Calculated properties

Within TPSS, a neutral Cu-site vacancy in sulvanite-type copper tantalum selenide (32-site supercell, all Δμ = 0 relative to the elemental phases) (remark: doubtful: it includes the strain energy of another functional's geometry) is found to have an E_f of 0.86 eV. Within PBE, a MoNbAs2(010) slab (P21/m) (film thickness 5.2 Å) is found to have an electron work function of 4.42 eV.